Computed values

## Ta (Im-3m), free-standing 0.7 nm thick (110) film, 3 atomic layers, with 6.5 N atoms/nm² adsorbed in an ordered layer on the top face
RPBE on rescaled r2SCAN geometries results
remark: this method missed its lab check on elements' work functions
work function Φ averaged over both faces: 4.50 eV

## gaseous BO2, name: boron dioxide
CCSD(T)//ωB97X-D3(BJ) results
remark: not checked against measurements
first vertical ionization energy: 13.14 eV
first adiabatic ionization energy: 13.09 eV
vertical first electron affinity: 4.51 eV
anion VDE: 4.51 eV

## reduced-density amorphous InGaZnO₄ (ρ = 4.75 g cm⁻³), O atom (neighbours Ga at 1.87 Å (which has 4 O), In at 2.09 Å (5 O), In at 2.21 Å (5 O), In at 2.54 Å (4 O); 2.4 Å from the defect) at an O vacancy (charge 0; the missing O was bonded to 2 In and 1 Ga; nearest metals Ga at 1.9 Å, In at 1.9 Å, In at 2.4 Å, Zn at 3.3 Å and Zn at 3.4 Å)
r2SCAN with a full core hole results
remark: such values missed their lab check; a learned potential made the glass; the structure isn't a minimum in HSE06
O K-edge absorption onset shift relative to the same atom without the defect: -0.11 eV
shift in the center of gravity of the O K-edge absorption relative to the same atom without the defect: -0.26 eV

## amorphous-phase In₂O₃, O atom (bonded to 3 In; 3.35 Å from the defect) at an O vacancy (charge +2; the missing O was bonded to 3 In; nearest metals In at 2.2 Å, In at 2.6 Å, In at 2.7 Å, In at 3.4 Å and In at 3.7 Å)
DFT (r2SCAN) results
remark: not checked against measurements; a learned potential made the glass; includes a lasting rearrangement of the glass; without the cell's charged background, about 0.2 eV higher per unit of positive charge; with the core hole its sign may differ
initial-state O 1s core-level binding energy shift relative to the O average in the defect-free film: 0.13 eV
O 1s BE shift (initial state only, same atom, defective minus pristine): 0.28 eV

## clean TiC(100) surface with an adsorbed Ir_3 cluster, lowest form found, unreacted with the surface
RPBE results
remark: the same calculation in r2SCAN+rVV10 missed its lab check
E_b = [n E_adatom/slab − E_cluster/slab − (n − 1) E_slab]/n: 0.80 eV
E_form per atom (vs. bulk metal): 1.34 eV
per-atom atomisation energy of the adsorbed cluster into gas-phase atoms, leaving the clean slab: 5.18 eV

## reaction Ti(C6H6)2* → Ti(cyclo[CCHCHCHCHCH])(C6H6)* + H* on Al-terminated Al3Ti(110)
RPBE//rev-vdW-DF2 results
remark: the barrier may be too low, as DFT didn't follow the whole path; the reactant is unbound in this method, so this means little
activation energy (E_a) relative to the adsorbed reactant state: 0.81 eV

## bare W(110) surface, TaCl5 adsorbed on a full inhibitor layer of butanethiol (bound by BuSH → C4H9* + S* + ½ H2; 2.7 per nm²), less one molecule per cell,, 1.48 nm² cell
r2SCAN+rVV10 results
remark: not checked against measurements
adsorption energy of the intact molecule, negative when bound: -3.41 eV

## Cl on a Si site at the Σ5 (310)[001] symmetric tilt grain boundary of CaF2-type CoSi₂, one solute atom per 0.89 nm²
RPBE results
remark: not checked against measurements
solute segregation energy to the energetically preferred site from a substitutional site in bulk CoSi₂ (negative if bound): -1.97 eV

## reaction TaH2(Cp)* → TaH(Cp)* + H* on Si-terminated TaSi2(10-12)
RPBE//rev-vdW-DF2 results
remark: this method puts whole depositions too far uphill; the surface itself rearranges
Δ_rE for separately adsorbed species: -0.31 eV

## F_O in amorphous In-Ga-Zn-O (In:Ga:Zn = 1:4:1), at an O site originally bonded to Ga at 1.83 Å, Ga at 1.92 Å, Ga at 2.15 Å
HSE06 (relaxed in HSE06) results
remark: a learned potential made the glass; not checked against measurements; one site in one model
ΔE for filling V_O with ½F₂ (q = 0 → +1, E_F = E_CBM, negative if favorable): -3.99 eV
ΔE for filling V_O with ½F₂ (q = +2 → +1, E_F = E_CBM, negative if favorable): -4.35 eV

## Li⁻ formation from gaseous Li(O₂CH) by electron attachment with loss of neutral O₂CH
CCSD(T)//ωB97X-D3(BJ) results
remark: not checked against measurements
thermodynamic energy threshold E_thr at 0 K: 4.85 eV

## reaction cyclo[C(CH3)CH2CH2CH2CH2]* → cyclo[C(CH3)CH2CH2CH2CH]* + H* on Si-terminated ZrSi2(021) (axes c < a < b)
optB88-vdW//rev-vdW-DF2 results
remark: the same calculation in rev-vdW-DF2 missed its lab check
activation energy (E_a) relative to the adsorbed reactant state: 1.34 eV